Computed values

| Crystal | Case | Theory | Remark | Electric quadrupole coupling constant C_Q of the O-17 nucleus [MHz] |
|---|---|---|---|---|
| amorphous InGaZnO4 with a low mass density of 5.53 g cm⁻³ | O atom (bonded to 1 In and 3 Zn; 2.77 Å from the defect) at an O vacancy holding one H (charge -1; as H on metal; the missing O was bonded to 1 In, 1 Ga and 1 Zn; nearest metals Zn at 1.8 Å, In at 2.4 Å, Ga at 2.8 Å, In at 2.9 Å and Zn at 3.0 Å) | LAK on r2SCAN geometries | such values missed their lab check; a learned potential made the glass; metals trap two of the electrons, and in HSE06 such forms are almost never as stable as charge +1; includes a lasting rearrangement of the glass | 1.63 |